Task: estimate the r²SCAN result for Ca2Ga3Al4Ge (#115).
Answer: bare intraband plasma frequency ħω_p 5.13 eV, smallest principal Drude plasma energy ħω_p 1.84 eV, lowest volume plasmon energy Ep 13.67 eV, absorptance averaged over the solar spectrum in the opaque limit 39 %, luminous transmittance T_lum for a 10 nm thin film 14 % and hyperbolic bandwidth 0.39 eV

Task: estimate the r²SCAN result for Sc5NiAu4 (#123).
Answer: hyperbolic bandwidth 0.00 eV and ⟨ε2^inter⟩ (800–2500 nm) 15

Q: What does r2SCAN+rVV10 give for Ba3U2VS9 (#164)?
A: The net magnetic moment μ is 0.00 μB/atom.

Task: estimate the r²SCAN result for BaAg2GaF8 (#2).
Answer: principal component of the electric field gradient at the gallium site 2.13 ×10²¹ V/m², (Vxx − Vyy)/Vzz at the Ga site 0.80, absolute value of eQV_zz/h at the gallium nucleus 8.82 MHz and highest-frequency Ga NQR line 4.86 MHz

Task: estimate the r²SCAN result for Cu5Sn (#12).
Answer: elastic modulus c44 69.7 GPa, elastic modulus c55 34.2 GPa, elastic modulus c66 67.8 GPa, elastic modulus c15 24.2 GPa, elastic modulus c25 1.0 GPa and elastic modulus c35 -20.3 GPa

Task: estimate the r²SCAN result for Nb2MoCr (P4/mmm).
Answer: bare intraband plasma frequency ħω_p 5.83 eV, smallest principal Drude plasma energy ħω_p 4.47 eV, lowest volume plasmon energy Ep 11.46 eV, absorptance averaged over the solar spectrum in the opaque limit 35 %, luminous transmittance T_lum for a 10 nm thin film 14 % and hyperbolic bandwidth 0.00 eV

Q: What does r²SCAN give for ScNiZnAl (#216)?
A: The elastic modulus c11 is 163 GPa, the elastic modulus c12 is 98.6 GPa and the elastic modulus c44 is 74.8 GPa.

Q: What does HSE give for Na2BaNpF8 (#119)?
A: The computed band gap is 4.13 eV.

Task: estimate the r²SCAN result for Sc6Ag5Al (#65).
Answer: imaginary part of the dielectric constant due to interband transitions at 3 eV 8.0 and imaginary part of the dielectric constant due to interband transitions at 5 eV 7.1

Q: What does r²SCAN give for CaGeF6 (#148)?
A: The compression modulus is 12 GPa.

Task: estimate the r²SCAN result for Ti4Rh5Ga (#123).
Answer: Ti 3d orbital occupancy per atom 2.7, occupied Ti 3d band centre relative to EF -2.92 eV, Rh 4d orbital occupancy per atom 8.3, occupied Rh 4d band centre relative to EF -3.54 eV, Ga 4s orbital occupancy per atom 1.1 and occupied Ga 4s band centre relative to EF -7.88 eV

Task: estimate the r2SCAN+rVV10 result for IBrCl (#1).
Answer: splitting of the top two valence bands 0.13 eV